FeZn2LiS4 (120) surface in Pmc21 by r2SCAN → specific surface energy 0.44 J m⁻²
Al2InBeSiN5 (101) surface in P21 by r2SCAN → specific surface energy 1.88 J m⁻²